Crystal & Space group & System & Theory & Remark & Result \\
\hline
rhombohedral ordered Si0.1Ge0.9 & R3m & - & HSE06 & - & average volume per atom 22.6 Å3/atom \\
orthorhombic Nb2B3 & Imm2 & - & r²SCAN-L & - & DOS within ~0.2 eV of E_F 0.509 states/eV per atom \\
trigonal AuPd2Sn & P3m1 & on the lattice of AuAg2Sn & HSEsol+SOC & - & DOS within ~0.2 eV of E_F 0.416 states/eV per atom; Fermi-surface average of v_F 5.869 10⁵ m/s \\
cubic SnPb3Te4 & Pm-3m & - & optB88-vdW & - & average volume per atom 35.9 Å3/atom \\
tetragonal Ru2NiGa & P4/mmm & - & PBEsol & - & average volume per atom 12.6 Å3/atom \\
trigonal Sn5GeSi3C3 & P31m & - & PET-OMat-S (machine-learned potential) & - & bulk modulus K 70 GPa \\
tetragonal CdSn4Se5 & I4/m & - & PET-MAD-S 1.6 (machine-learned potential) & - & average volume per atom 26.6 Å3/atom \\
Ba2NbSnO6 & P4/mmm & - & LDA & - & formation energy per atom -2.92 eV per atom \\
tetragonal Ni8Sn & I4/mmm & -3% biaxial strain in the (001) plane & SevenNet-l3i5 (machine-learned potential) & - & lowest Γ-point phonon frequency excluding acoustic modes (imaginary reported as negative) 104.7 1/cm \\
tetragonal CdMg2Cu2 & I4/mmm & - & MS1 & - & formation energy per atom 0.18 eV per atom \\
hexagonal ordered Al0.5InGa0.5O3 & P-6m2 & - & r2SCAN & without LO-TO splitting & highest Γ-point phonon frequency 739 1/cm \\
orthorhombic NiAu2CuSn2 & Immm & +0.75% uniaxial strain along [001] & r²SCAN+SOC & - & DOS within ~0.2 eV of E_F 0.406 states/eV per atom \\